Simulation summary

We ran DFT-r2SCAN on monoclinic Ge1 Ni3 Pt1 Si3 (Pm, no. 6) and found that its volume is 13.1 Å^3/atom. We ran DFT-PBE on Sc3InAlN5 (I4mm) (+3% biaxial strain in the (110) plane) and found that its hole effective mass (harmonic mean over directions) is 0.348 m0.